BLYP gives Sr4PBr5 (C2/m) a mean electron effective mass of 0.57 m_e.
DFT (PBEsol) gives Mg2ZnHgSSe3 (Pm) a mean electron effective mass of 0.10 m_e.
In the lab, SnO2 (rutile, P42/mnm) shows an electron mass of 0.24 m_e. r2SCAN meta-GGA gives SnO2 (Pbca) a mean electron effective mass of 0.22 m_e.
r2SCAN meta-GGA predicts that Mg2SeS (P-4m2) (-3% strain applied along the [100] axis) has a mean electron effective mass of 0.27 m_e.
DFT (PBEsol) predicts that Tl5Br4I (C2/m) ((001) biaxial strain, ε = -1.5%) (remark: doubtful) has a mean electron effective mass of 0.29 m_e.
DFT-LDA predicts that cubic monocalcium silicate perovskite (Pm-3m) ((001) biaxial strain, ε = -0.75%) has a mean electron effective mass of 0.40 m_e.
r2SCAN meta-GGA gives Ag3NbS2Se2 (Cmm2) (remark: doubtful) a mean electron effective mass of 1.26 m_e.
r2SCAN meta-GGA predicts that CsAsF4 (C2) has a mean electron effective mass of 1.39 m_e.
DFT (PBEsol) predicts that Mg3Cd2S2Te3 (Cm) has a mean electron effective mass of 0.16 m_e.
HSE06 hybrid DFT gives hexagonal LiO (P63/mmc) (-3% biaxial strain in the (10-10) plane) a mean electron effective mass of 0.90 m_e.
AM05 gives LiCa2AgCl6 (R3) ((0001) biaxial strain, ε = +1%) a mean electron effective mass of 0.53 m_e.
LAK gives Ag3TlZrS4 (P-43m) ((001) biaxial strain, ε = -1%) a mean electron effective mass of 0.69 m_e.
HSE06 hybrid DFT predicts that In3GaP3Sb (Amm2) has a mean electron effective mass of 0.08 m_e.
r2SCAN meta-GGA predicts that hafnium titanate (HfTiO4) (P-4m2) (fixed HfSnO4 cell) (remark: doubtful) has a mean electron effective mass of 1.24 m_e.
rev-vdW-DF2 predicts that chromium thiochloride (CrSCl) (Pmmn) ((001) biaxial strain, ε = -1%) has a mean electron effective mass of 0.40 m_e.
DFT-LDA gives LaHfSbO6 (P312) a mean electron effective mass of 0.52 m_e.